One He atom in Y2Si2O7 in the amorphous state (at one cell's bottleneck, in a ring of 3 Y, 3 Si and 6 O atoms, centred 1.92 Å from the nearest atom of the undisturbed glass, closest contact He to O 2.19 Å) was studied in r²SCAN+rVV10 (remark: a learned potential made the glass), where its length of the activated jump equals 3.9 Å, its maximum net displacement of a glass atom in the jump over the barrier equals 0.2 Å, its single-hop migration barrier from the shallower site (coarser settings) equals 0.29 eV and its activation energy for that single hop out of the deeper well (coarser computational settings) equals 0.66 eV.
A surface O atom (bonded to Si, and to Nb of the adsorbate; level with the adsorbate-free surface's top heavy atom; one of 2 alike) beside the adsorbed product of the step O-H* + O-NbCl4* → (O)2NbCl3* + HCl (earlier: NbCl5 binds at O-H and loses Cl as HCl) on amorphous SiO2 bearing 4.1 OH groups per square nanometer (coverage 0.69 per nm²) was studied in r²SCAN on r²SCAN+rVV10 geometries (remark: one small patch, and a learned potential made the glass; the surface is metastable, as it has a lower form; the product may have lower forms), where its O Bader charge (ground state) equals -1.33 e, its net Bader charge of the core-ionized oxygen atom, core-hole charge included equals -0.81 e and its range of initial-state O 1s core-level shifts among like atoms (max − min) equals 0.30 eV.